Compound, Space group, Functional, Remark, top zone-centre optical mode [cm^-1]
CaOCl, C2/m, rVV10, without LO-TO splitting, 816
BaAu2GaAl, I-4m2, PBEsol, without LO-TO splitting, 234
MgNi2Cu3, R-3m, PBEsol, without LO-TO splitting, 354
YNbSi, P4/nmm, PBEsol, without LO-TO splitting, 319
CsRbO2Cl, Cm, PBEsol, without LO-TO splitting, 1184
ZrIr2Si, Cmcm, PET-MAD-S 1.6 (machine-learned potential), without LO-TO splitting, 408
In5AlAs3Sb3, Amm2, PBEsol, without LO-TO splitting, 196
Sc4Pt2CuZn, R-3m, PBEsol, without LO-TO splitting, 247
WPt5, R32, PBEsol, without LO-TO splitting, 190
Sc2ZnAl3, P6_3/mmc, PBEsol, without LO-TO splitting, 445
Pd3Cu2, P4/mmm, PBEsol, without LO-TO splitting, 244
ScCuOS, P4/nmm, MACE-MPA-0+D3(BJ) (machine-learned potential), without LO-TO splitting, 554
ordered Hf0.5Zr0.5Se0.5Te1.5, Cm, rVV10, without LO-TO splitting, 206
Ba3Ag7In2, R-3m, r2SCAN, without LO-TO splitting, 155
AuBiTe, P2_13, PET-OMat-S (machine-learned potential), without LO-TO splitting, 115
ScMoB2, Amm2, MACE-MPA-0 (machine-learned potential), without LO-TO splitting, 657
Hf2PdP2, P63/mmc, MACE-MPA-0 (machine-learned potential), without LO-TO splitting, 388
Co2NiAl3, P3m1, PET-OMat-S (machine-learned potential), without LO-TO splitting, 363
CaZr4Zn5, P4/mmm, PBEsol, without LO-TO splitting, 204
Ti5MoMn6, Immm, r2SCAN, without LO-TO splitting, 334
La6Sn3O2, I4/mmm, SevenNet-0 (machine-learned potential), without LO-TO splitting, 216
Ti6In2N, Fm-3m, PBEsol, without LO-TO splitting, 524
BaCaAu2, P4/mmm, MACE-MPA-0 (machine-learned potential), without LO-TO splitting, 147
HgZn2Se2Te, P3m1, Stillinger-Weber (force field), without LO-TO splitting, 313
ScHf2NiCu2Al3, Amm2, MACE-MPA-0 (machine-learned potential), without LO-TO splitting, 319
BeZn2S3, Imm2, PET-OMAD-S+D3(BJ) (machine-learned potential), without LO-TO splitting, 569
Mn2VS4, C2/m, SevenNet-l3i5 (machine-learned potential), without LO-TO splitting, 317
Pt5Pd4, Immm, EAM (force field), without LO-TO splitting, 194
ordered In0.8Ga0.2Te0.8Se0.2, Imm2, PBEsol, without LO-TO splitting, 134
Ti4CuGa5, P4/m, PET-OMAD-S (machine-learned potential), without LO-TO splitting, 268
perovskite YGaO3, Pnma, MACE-MPA-0+D3(BJ) (machine-learned potential), without LO-TO splitting, 657
ordered Sb2Se1.5Te1.5, Immm, PBEsol, without LO-TO splitting, 147